Calculated properties

| crystal | space group | system | functional | remark | result |
|---|---|---|---|---|---|
| aminated m-HfO₂(001) (3.8 bridging NH₂, 3.8 bridging OH per nm²) with adsorbed O₂ | - | molecular adsorbate, areal density 0.95 nm⁻² | r2SCAN+rVV10 | the surface is metastable, as it has a lower form | net charge of the adsorbed species by Bader partitioning -0.02 e; vacuum level shift ΔE_vac due to adsorption -0.07 eV; absolute Hirshfeld spin moment of the adsorbate 1.96 μ_B |
| Cu₂O(100) slab with 5.6 bridge-bonded OH per nm² (native Cu oxide model) | - | reaction O-H* + HfCpCl3 → O-Hf(C5H5)Cl2* + HCl (HfCpCl3 = trichloro(cyclopentadienyl)hafnium), 1.43 nm² supercell | HSE06-D3(BJ)//r2SCAN+rVV10 | r2SCAN+rVV10 missed its lab check on barriers; includes a rearrangement of the surface | surface reaction barrier starting from the adsorbed state 0.71 eV |
| Si(nPr)Cl3 adsorbed on Si(100)-(2×1), with one OH and one H on each dimer, and every OH on the same side of the row | - | coverage 0.85 per nm², intact | r2SCAN+rVV10 | - | net charge of the adsorbed species by Bader partitioning 0.01 e; vacuum level shift ΔE_vac due to adsorption 0.18 eV |
| melt-quenched amorphous InGaZnO₄ (quench rate 270 K/ps) | - | O atom (neighbours Ga at 1.84 Å (which has 4 O), In at 2.07 Å (5 O), In at 2.17 Å (5 O)), quenched structure 1, no defects, broadening of 1 eV, energy axis shifted so the ZnO peak matches experiment | r2SCAN with a full core hole | such values missed their lab check; a learned potential made the glass | O K-edge onset energy (σ = 0.25 Mb) 531.76 eV; centroid energy of the O K-edge absorption spectrum between 528 and 548 eV 538.53 eV; O K-edge NEXAFS peak position (1st of 4) 533.4 eV; E_peak (O K-edge XAS, 2nd of 4 peaks) 535.7 eV; energy position of peak 3 of 4 in the O K-edge absorption spectrum 540.7 eV; energy position of peak 4 of 4 in the O K-edge X-ray absorption near-edge structure 544.2 eV |
| an SnS-type monolayer of GeSe | - | at -2% strain along the armchair axis with the other axis held, relaxed from a polar start | HSE06 on r2SCAN+rVV10 geometries | not checked against measurements | valence band maximum relative to the vacuum above (at 0.78 of the way from Γ to X) -4.927 eV; vacuum-aligned CBM at fractional position 0.80 along Γ→Y (top-side vacuum reference) -3.223 eV |
| Co1 Si2 | Fm3̄m | random distribution of interstitial oxygen, defect-to-lattice-site ratio 2.9:100, frozen ions, orientationally averaged | r2SCAN + Kubo-Greenwood on PBEsol geometries | not checked against measurements | residual electrical resistivity 27.6 micro-ohm cm; specific residual resistivity of the defects ρ0/c 9.5 μΩ cm per % of sites |
| gas-phase dissociative electron attachment e⁻ + Si(nPr)Cl2 → SiCl2⁻ + nPr | - | - | B2GP-PLYP-D3(BJ)//ωB97X-D3(BJ) | not checked against measurements | thermodynamic threshold (T = 0 K) 0.77 eV |
| fcc-Rh(111)/MnP-structured PtSi(010) heterointerface | - | sequence from the lowest layer up, 16:3 near-coincidence of surface cells, strains within 2.2%, 8° rotation between one crystal's close-packed rows and the next's | PBEsol+SOC + Landauer transport | the same calculation in r2SCAN missed its lab check on sharp joins of pure metals; an idealized interface | ASR (area-specific resistance) 1.86 fΩ m²; mean probability of electron backscattering into the lower Rh for incidence from that side 86.1 %; R̄ (incident from the upper PtSi) 24.3 %; conductance per area from the Landauer formula 0.2971 ×10¹⁵ S/m² |
| Si in place of Al at the 180° domain wall on (21-30) in wurtzite AlN | - | an IDB* with a kink every 2½ cells, whose step moves those kinks, at +4% biaxial strain across the polar axis, charge +1, one defect per 83 Å² of wall | r2SCAN+rVV10 | - | shortest bond length of Si at its most favourable position at the domain wall 1.78 Å; Bader charge on Si at the lowest-energy domain-wall site 3.13 e; minimum Si bond length in the lower-energy domain 1.78 Å; net Bader charge of Si in the lower-energy domain 3.12 e |
| c-In₂O₃ | - | Fe_In, charge +1, spin 2, on the In site with 6 O at a mean 2.19 Å, about C2 symmetry, nucleus: In with 6 O at 2.12 to 2.39 Å, 3.85 Å from the atom with the most spin, mean of 2 alike | DD-PBE0 on HSE06 geometries | the isotropic part lacks core polarization | ¹¹⁵In isotropic hyperfine constant 6.23 MHz; ¹¹⁵In dipolar hyperfine coupling T (A∥ = A_iso + 2T) 0.68 MHz |
| 3C-SiC | F-43m | interstitial N, in its lowest form at each charge | DD-r2SCAN | not checked against measurements | relaxation volume of the defect with charge +2, electron chemical potential at the VBM 10.1 Å^3; relaxation volume (charge state +2, electron reservoir at the CBM) 9.5 Å^3; lower bound over defect orientations of the formation energy change per unit tensile biaxial strain in the (001) plane, charge +2, Fermi level at VBM -260 meV/%; upper bound over defect orientations of the formation energy change per unit tensile biaxial strain in the (001) plane, charge +2, Fermi level at VBM -78 meV/%; strain sensitivity of the defect formation energy under [110] uniaxial tensile stress, signed minimum over orientations (q = +2, Fermi level at VBM) -138 meV/%; upper limit over orientations of the formation energy vs. tensile strain slope, uniaxial stress along [110], charge +2, Fermi energy at the valence band edge -32 meV/% |
| the reaction MoCl5* → MoCl4* + Cl* on Mo(110) precovered with 5.3 H per nm² | - | 1.12 nm² cell | harmonic transition-state theory on optB88-vdW//rev-vdW-DF2 | the same calculation in rev-vdW-DF2 missed its lab check on clean surfaces' barriers; it may split as it lands; may be too fast, as any rise to the separated fragments isn't counted; further bonds break past the saddle | 200 °C forward rate constant, log10(k/s⁻¹) 12.4; 300 °C forward rate constant, log10(k/s⁻¹) 12.4; 400 °C forward rate constant, log10(k/s⁻¹) 12.4 |
| interfacial C in the Mo(110)/Si₃N₄(0001) coincidence interface (beta polymorph of Si₃N₄) | - | area per solute 1.05 nm², supercell with 15:2 surface cells, rotation angle 19.5°, in-plane strains in Si₃N₄ of 3.6% and 1.5% | GGA-PBEsol | not checked against measurements; an idealized interface, with no sites tried inside the Si3N4 | solute trapping energy at the most stable trap site relative to an interstitial site in bulk Mo, negative if trapped -1.56 eV |
| clean W(110) | - | reaction HfCpCl3 → Hf(C5H5)Cl2* + Cl* (HfCpCl3 = trichloro(cyclopentadienyl)hafnium) at a full inhibitor layer of aniline (bound by aniline → C6H6N* + ½ H2; 2.0 per nm²), less one molecule per cell,, in-plane cell area 1.48 nm², pressure of the gas 10 Pa | transition-state theory on rev-vdW-DF2//r2SCAN+rVV10 | not checked against measurements; an upper limit; with estimated vibrations | log10 of the net rate per site in s⁻¹ at 150 °C, ignoring competing reactions 4.1; log10 of the net rate per site in s⁻¹ at 250 °C, ignoring competing reactions 4.1; log10 of the net rate per site in s⁻¹ at 350 °C, ignoring competing reactions 3.9 |
| gas-phase reaction In(OtBu) → In(OH) + Me2C=CH2 | - | - | transition-state theory on ωB97M(2)//PBE0-D3(BJ) | not checked against measurements | log10 k∞ (s⁻¹) at 200 °C -15.0; log10 k∞ (s⁻¹) at 300 °C -10.0; log10 k∞ (s⁻¹) at 400 °C -6.4 |
| a-Si₃N₄ surface bearing 4.3 NH₂ groups and 4.3 NH groups per nm² | - | reaction RuO4 → RuO4* (in which the surface's Si-N bond parts) at a full inhibitor layer of hexafluoroacetylacetone (enol) (bound by Hhfac + NH2* → C5HO2F6* + NH3; 1.7 per nm²), in-plane cell area 1.16 nm², pressure of the gas 10 Pa | transition-state theory on rev-vdW-DF2//r2SCAN+rVV10 | not checked against measurements; a structure isn't fully relaxed; from a constrained structure, not a true saddle; its edge-sharing tetrahedra may be unusually reactive; one patch of a glass that a learned potential made; the final products' energy is unknown; the slab has a lower form; with estimated vibrations | log10 of the net rate per site in s⁻¹ at 150 °C, ignoring competing reactions -32.5; log10 of the net rate per site in s⁻¹ at 250 °C, ignoring competing reactions -26.1; log10 of the net rate per site in s⁻¹ at 350 °C, ignoring competing reactions -21.7 |